{"compound": "tetragonal SmSbTe", "space_group": "P4/nmm", "system": "(110) in-plane biaxial strain of +3%", "method": "DFT (PBE)", "magnetic moment [μB/atom]": 1.8}